DFT results

According to MACE-MPA-0 (machine-learned potential), ZnAg2Li4Ge (space group R3m, no. 160) has a V/N of 16 Å³/atom.